First-principles data

MgMn2Hg2Te5 (space group Imm2) was studied in PET-OMat-S (machine-learned potential), where its bulk modulus equals 36 GPa.